Calculated properties

When VB2 (P-3m1, No. 164) is calculated with r²SCAN+SOC, the density of states N(E) averaged over approximately EF ± 0.4 eV is 0.374 states/eV per atom.
When Tl2MnSnBr6 (R-3, No. 148) is calculated with DFT (LDA), the harmonic mean of the directional hole effective masses is 0.428 m₀, the highest spin magnetic moment among all atomic sites is 4.172 Bohr magnetons, the magnetocrystalline anisotropy energy (MAE, easy axis positive) is -0.008 meV/atom, the MCA energy density (+ easy axis, − easy plane) is -0.038 MJ/m³ and the orbital contribution to the magnetic moment of the most magnetic element is 0.023 Bohr magnetons.
When W at the Zn position (W_Zn) in wurtzite ZnSe (1 in every 18 substituted) is calculated with TASK (remark: doubtful), the calculated largest energy gap near the Fermi level is 0.749 eV. When undoped ZnSe (wurtzite, P63mc) is measured, the band gap is 2.8 eV.
We ran DFT (LDA) on AlGaPAs (I-4m2) and found that its density of states N(E) averaged over approximately EF ± 0.4 eV is 0.442 states/eV per atom.
We ran rVV10 on the (100) surface of BaPd2P4 (I4/mmm) (3.4 Å film) (remark: doubtful) and found that its density of states N(E) averaged over approximately EF ± 0.2 eV is 0.364 states/eV per atom.
When MgPbP2 (I-42d) is calculated with GW (G₀W₀@HSE06), the calculated band gap is 1.31 eV.
We ran MS-PBEl on B20 NiSi (P213) and found that its density of states N(E) averaged over approximately EF ± 0.4 eV is 0.343 states/eV per atom.
When SnGe2SiTe8 (P-4, No. 81) is calculated with DFT-PBEsol, the ΔEf is 0.01 eV per atom.
We ran DFT-r2SCAN on K2PbMo2O8 (R-3m) and found that its volume is 16.7 Å³ per atom.
We ran DFT (LDA) on the (010) surface of Y3Cu4Zn2 (C2/m) (8.5 Å film) (remark: doubtful: it includes the strain energy of another functional's geometry) and found that its surface energy per unit area is 1.47 J m⁻².
We ran r²SCAN+rVV10 on S at the O position (S_O) (site 1 of 3) in RbScCr2O8 (C2/m, No. 12) (1 in every 24 substituted) (remark: doubtful: it includes the strain energy of another functional's geometry) and found that its ΔE_sub is 2.87 eV.
When Bi2C3N6 (R-3c, No. 167) is calculated with MACE-MPA-0 (machine-learned potential), the ΔEf is 0.10 eV per atom.
We ran DFT-r2SCAN on the (11-20) surface of Hf2S (P-3m1) (6.8 Å film) and found that its surface energy per unit area is 1.88 J m⁻².
When a thin (10-10)-oriented layer of Ni2InGa2 (~11 Å thick, indexed on the ordered crystal's axes, outermost Ga replaced by Al) is calculated with DFT-r2SCAN, the density of states N(E) averaged over approximately EF ± 0.2 eV is 0.443 states/eV per atom.
We ran DFT-PBEsol on HfNb7Al2C6 (P3m1, No. 156) and found that its ΔEf is -0.67 eV per atom.
We ran DFT-HSE06 on Sb at the Mo position (Sb_Mo) in TaMoN (P4/nmm, No. 129) (25% Sb doping) and found that its density of states N(E) averaged over approximately EF ± 0.4 eV is 0.251 states/eV per atom.